crystal, case, theory, remark, activation barrier (from the adsorbed state) [eV], transition-state energy (relative to the separated reactants) [eV], reverse barrier (from the adsorbed products) [eV], "overall barrier (largest rise from any state to a later one, desorption included) [eV]"
α-cristobalite SiO2(101) at a hydroxyl coverage of 4.9 nm⁻² (one OH per silanol Si), "reaction Ga-O-H* + ZrCl4 → Ga-O-ZrCl3* + HCl (next cycle's ligand exchange; following O-H* + GaMe3 → O-GaMe2* + CH4 and then O-GaMe2* + H2O → O-GaMe(OH)* + CH4 and then O-GaMe(OH)* + H2O → O-Ga(OH)2* + CH4; the grafted Ga is bonded to one O and one OH of the surface), A_cell = 1.63 nm²", r2SCAN+rVV10, this method missed its lab check on barriers; the starting surface has a lower form, 1.02, -0.74, 0.02, 1.33